r²SCAN+rVV10 gives a free-standing (001) film of 2 cation layers cut from monoclinic (P21/c) Hf0.5Zr0.5O2 (Hf and Zr in alternate planes, with 2 H2O taken up on each face per 27 Å² cell) (remark: not checked against measurements) a σ_surf along the 5.11 Å cell vector (tension-positive convention) of 0.21 N/m, a surface stress component perpendicular to the 5.11 Å axis (positive in tension) of 1.26 N/m and a magnitude of the shear component of the surface stress along the 5.11 Å axis of 0.49 N/m.